Computed values

stepped Cu(100) with a single Cu adatom and a close-packed step having Sb at every second edge position
functional: PBEsol
remark: the adatom is metastable, as it's lower once it enters or rearranges the surface; the added element's arrangement is assumed
adatom energy at the step bottom relative to the terrace: -0.304 eV